Computed values

| crystal | system | functional | remark | C_Q(¹⁷O) [MHz] | quadrupolar asymmetry parameter η_Q |
|---|---|---|---|---|---|
| amorphous InGaZnO4 (cooled at 3 K/ps) | O atom (bonded to 1 Ga and 2 Zn; 3.83 Å from the defect) at interstitial H (charge -1; as a hydroxyl; nearest metals Zn at 2.5 Å, Ga at 2.7 Å, Ga at 2.8 Å, Zn at 2.8 Å and In at 2.9 Å) | r2SCAN | such values missed their lab check; a learned potential made the glass; metals trap two of the electrons, and in HSE06 such forms are almost never as stable as charge +1 | 5.06 | 0.60 |